DFT results

With DFT-r2SCAN, we obtain for Ca2 Pb1 S6 Sr1 Zn2 (Amm2) a mean distance from Sr to its 6 nearest neighbours of 3.058 Å.
Calculations on ordered Ba0.75Sr1.25Bi2O5 (Pm) with DFT-r2SCAN yield a mean distance from Sr to its 6 nearest neighbours of 2.569 Å and a mean distance from Ba to its 6 nearest neighbours of 2.725 Å.
With DFT-HSE06, we obtain for Ca4 Se1 Sr2 Te5 (C2/m) a mean distance from Sr to its 6 nearest neighbours of 3.262 Å and a mean distance from Ca to its 6 nearest neighbours of 3.186 Å.